Calculated properties

The (111) surface of colusite Cu₁₃Ge₃MoS₁₆ (top layer Mo, then 16 S and, on the other side, top layer Cu₁₃Ge₃, then 16 S) was studied in DFT (r2SCAN), where its γ_avg equals 0.66 J m⁻² and its mean tensile surface stress averaged over in-plane directions equals 0.1 N/m. A neutral zinc-site vacancy in cubic Ti₃Zn₂O₈ (Zn-rich conditions) was studied in DFT (r2SCAN), where its E_form equals 6.86 eV. Within r2SCAN with HSE06 band edges, a silicon-site vacancy in tetragonal HgCuAgSiSe₄ (space group I4̄) (remark: further charges may be stable) is found to have an unpaired-electron count n_unp at a net charge of +2 of 0.00, an unpaired-electron count n_unp at a net charge of 0 of 0.00 and an unpaired-electron count n_unp at a net charge of -2 of 2. Within r2SCAN with HSE06 band edges, an interstitial hydrogen atom in tetragonal BeAg₂SiSe₄ (space group I4̄) (in the growth limit that most favours this defect) is found to have a defect formation enthalpy with the Fermi energy at midgap of 1.89 eV. Li on Mg's site in MgGeTe2 (space group R-3m) was studied in r2SCAN+rVV10 with HSE06 band edges (remark: Its formation energy is below zero at every Fermi level, so either the crystal takes up this defect in bulk, or a competing phase that would limit it isn't listed), where its acceptor ionization energy (-/0) equals 0.00 eV and its acceptor level (-/0) below E_c equals 0.63 eV. Within DFT (r2SCAN), trigonal Y₂O₂CN₂ (space group P3̄m1) is found to have a calculated bandgap of 4.37 eV. Within hybrid DFT (HSE06), the (001) surface of orthorhombic Ag₂BaTe₂ (space group Pnma) (top layer Te, then Ag, from the bulk band edges) is found to have a CBM depth below vacuum of 3.89 eV. Within hybrid DFT (HSE06), the (101) surface of tetragonal PdSrF₄ (space group I4/mcm) (top layer F, then Pd, from the bulk band edges) is found to have an E_vac − E_VBM of 7.63 eV. Within DFT (r2SCAN), a random alloy of Dy₀.₅La₁.₅O₃ (space group Ia3̄) is found to have a mean first-shell distance R for La–O pairs of 2.44 angstrom and a mean first-shell distance R for Dy–O pairs of 2.32 angstrom. monoclinic Al₂SrBr₈ (space group P2/c) was studied in r2SCAN+rVV10, where its energy of exfoliation equals 8.8 meV/Å², its exfoliation energy E_exf equals 40 meV atom⁻¹, its E_exf (lower-energy stacking) equals 9.0 meV/Å², its IE (monolayer) equals 7.53 eV and its χ (monolayer) equals 2.52 eV. Within DFT (r2SCAN), the (011̄2) surface of rhombohedral Al₂Cr₅C₃ (space group R3̄m) (top layer Al, then Cr, Cr, C and CrC) is found to have a vacuum work function of 4.44 eV. Within r2SCAN+rVV10, a self-trapped hole in monoclinic AsSe₂ (space group C2) (remark: no self-trapped carrier was found) is found to have a trapping energy of 0.00 eV.